Simulation summary

1. Rb2WCl6 [Fm-3m], on the lattice of Cs2WCl6: GGA-PBEsol ⟨d$_{NN}$⟩ 2.636 angstrom, mean distance between the rubidium site and the 12 closest atoms 3.580 angstrom